{"formula": "amorphous In-Ga-Zn oxide (In:Ga:Zn = 10:1:1)", "case": "O atom (bonded to 3 In and 1 Zn at 2.17 to 2.25 Å), defect-free, quenched sample 5", "xc": "r2SCAN", "remark": "such values missed their lab check; a learned potential made the glass", "C_Q(¹⁷O) [MHz]": 3.78, "ηQ": 0.23}
{"formula": "a-Ga-Zn-O (cation ratio Ga:Zn = 5:1)", "case": "O atom (bonded to 2 Ga and 2 Zn; 3.74 Å from the defect) at interstitial H (charge -1; as H on metal; nearest metals Zn at 1.7 Å, Ga at 1.7 Å, Zn at 2.8 Å, Ga at 3.1 Å and Ga at 3.1 Å)", "xc": "r2SCAN", "remark": "such values missed their lab check; a learned potential made the glass; usually not the lowest form at this charge", "C_Q(¹⁷O) [MHz]": -3.07, "ηQ": 0.72}